Compound & Space group & Case & Theory & Remark & Result \\
\hline
Ti$_3$Ga & - & slab model of the (111) surface, ~9 Å thick & WC & - & electronic DOS in a window of about ±0.2 eV centered on the Fermi energy 1.514 states/eV per atom \\
BeZnI$_4$ & C2, No. 5 & - & BEEF-vdW & - & calculated maximum bandgap in the neighbourhood of the Fermi energy 3.264 eV; calculated ε(lowest unoccupied) − ε(highest occupied) 3.264 eV \\
La$_3$Ir$_4$P$_4$ & Immm, No. 71 & point defect V$_{La}^{×}$ (14-fold site), 33-atom host supercell & r2SCAN meta-GGA & - & avg. 1NN radial relaxation around the defect (+ outward, − inward) -0.048 Å; largest host-atom relaxation distance 0.249 Å \\
Na5PO4Te & P4/nmm & - & TASK & - & average electron effective mass 0.44 m0 \\
MgCd$_2$S$_2$Te & P3m1, No. 156 & - & HSE06 hybrid DFT & - & calculated maximum bandgap in the neighbourhood of the Fermi energy 1.000 eV; calculated ε(lowest unoccupied) − ε(highest occupied) 1.000 eV \\
Ga$_3$AlAs$_2$Sb$_2$ & P1, No. 1 & point defect H$_{i}^{×}$, 32-atom host supercell & r2SCAN+D4 & doubtful: the moment doesn't fit the electron count, so bands are partly filled on this k-mesh & net spin magnetisation per cell 0.667 Bohr magnetons; largest local magnetic moment (spin contribution) 0.049 Bohr magnetons \\
ScCu5 & F-43m & neutral Sc vacancy, 48-atom cell, Cu-rich & HSE06 hybrid DFT & doubtful: it includes the strain energy of another functional's geometry & formation enthalpy 2.3 eV \\
Sr$_2$ZnO$_3$ & Immm, No. 71 & - & mBEEF & - & calculated band gap 1.6 eV \\